Formula & Symmetry & Method & Electron effective mass m* [mₑ] \\
\hline
rubidium sodium silver arsenide (RbNa$_{3}$Ag$_{2}$As$_{2}$) & #6 & r2SCAN+rVV10 & 0.26 \\
PbSiF6 & R-3m & r2SCAN meta-GGA & 0.85 \\
CsSeO$_{2}$F & #11 & r2SCAN+rVV10 & 1.40 \\
Cs$_{3}$NbPo$_{4}$ & #217 & r2SCAN+rVV10 & 0.96 \\
LiHgOCl & Pmma & r2SCAN+rVV10 & 0.60 \\
Ba$_{2}$EuSbO$_{6}$ & #225 & r2SCAN meta-GGA & 4.80 \\
Mg2ZnSb2 & P3m1 & r2SCAN meta-GGA & 0.17 \\
CuSc2(P2O7)2 & P21/c & r2SCAN meta-GGA & 27.00 \\
(NH4)2TiF6 & P-3m1 & r2SCAN+rVV10 & 30.00 \\
aluminum trihydride & #63 & r2SCAN meta-GGA & 0.58 \\
SrY2RhO6 & P21/c & r2SCAN meta-GGA & 26.00 \\
Cs2Ac2PaS6 & C2/m & r2SCAN+rVV10 & 2.60 \\
Zr-Ni-Ga-Bi compound Zr$_{2}$Ni$_{2}$GaBi & #122 & r2SCAN meta-GGA & 0.67 \\
calcium cobalt iridium oxide (Ca$_{2}$CoIrO$_{6}$) & #2 & r2SCAN+U & 2.20 \\
hexagonal CoLa3SiS7 & P63 & r2SCAN meta-GGA & 0.99 \\
RbKTcCl6 & P-31c & r2SCAN+rVV10 & 28.00 \\
Be$_{3}$Mn$_{4}$Ge$_{3}$O$_{12}$S & #218 & r2SCAN+U & 0.43 \\
SrTi(PO$_{4}$)$_{2}$ & #12 & r2SCAN meta-GGA & 3.30 \\
CdC$_{10}$N$_{2}$H$_{8}$I$_{2}$ & #65 & r2SCAN+rVV10 & 4.70 \\
rubidium calcium antimonide (RbCaSb) & #129 & r2SCAN+rVV10 & 0.68 \\
Cs-Rb-Na-Bi compound Cs$_{4}$RbNaBi$_{2}$ & #187 & r2SCAN+rVV10 & 0.16 \\
MnGeBr$_{4}$ & #12 & r2SCAN+U+rVV10 & 0.56 \\
GaRhO3 & R-3 & r2SCAN meta-GGA & 0.95 \\
BaSr2Hf2O7 & I4/mmm & r2SCAN meta-GGA & 0.54 \\